Calculated properties

rVV10 gives S1 Te1 Ti1 (R3̄m) a volume per atom of 24.2 A^3/atom. DFT-HSE06 predicts that ordered In₀.₇₅Al₀.₂₅Sb₀.₅As₀.₅ (R3m) (+1.2% equibiaxial strain in (0001)) has a mean density of states in a window of roughly ±0.2 eV centred on EF of 0.023 states/eV per atom, a strain-induced change in total energy of 2.871 meV atom⁻¹ and an average in-plane stress (σxx + σyy)/2 (tensile > 0) of 1.250 GPa.